With r2SCAN+rVV10, we obtain for hafnium carbodiimide (Hf(CN2)2) (space group Pbcn) a total IR intensity per unit volume between 1800 and 2500 cm⁻¹ of 130.67 km/mol per Å³.